DFT results

At the PET-OMAD-S (machine-learned potential) level, ordered InP0.2As0.8 (space group I-4m2) shows an enthalpy of formation of -0.20 eV/atom.

At the PET-MAD-S 1.6 (machine-learned potential) level, SrInGa (space group P3m1) (remark: doubtful: it relaxed to a cell whose proportions differ from the given one's by over 8%) shows an enthalpy of formation of -0.58 eV/atom.